{"formula": "tetragonal Hf₂N (dihafnium nitride)", "sg": "#136", "case": "(211) facet", "xc": "r²SCAN+rVV10", "surface formation energy [J m-2]": 2.71}
{"formula": "tetragonal Sr₂CaTi₃O₉", "sg": "#123", "xc": "r²SCAN+rVV10, without spin-orbit coupling, over all directions", "electron effective mass m* [mₑ]": 0.68}
{"formula": "Pd13S2", "sg": "P-1", "case": "(001) surface", "xc": "RPBE", "surface formation energy [J m-2]": 0.70}
{"formula": "tetragonal Zn₄BeS₅", "sg": "#82", "xc": "HSE06", "net magnetic moment μ [Bohr magnetons per atom]": 0.00}
{"formula": "triclinic Ga₉As₈N", "sg": "#1", "xc": "r2SCAN", "cell volume per atom [Å^3/atom]": 21.1}
{"formula": "tetragonal ScIn₃S₆", "sg": "#141", "xc": "r2SCAN", "cell volume per atom [Å^3/atom]": 23.7}
{"formula": "tetragonal CoPt₈", "sg": "#139", "xc": "r2SCAN", "elongation ratio of the Wulff shape": 1.05, "flatness of the minimum-surface-energy crystal shape": 1, "surface area fraction of the dominant form on the equilibrium crystal shape [%]": 57.1, "Wulff-averaged surface energy [J m-2]": 1.84, "energy of formation of a 5 nm nanocrystal [eV atom⁻¹]": 0.142, "sphericity of the Wulff shape": 0.93}
{"formula": "monoclinic Co₂Te₃O₈", "sg": "#15", "case": "(111) facet", "xc": "r2SCAN", "VBM depth below vacuum [eV]": 4.86}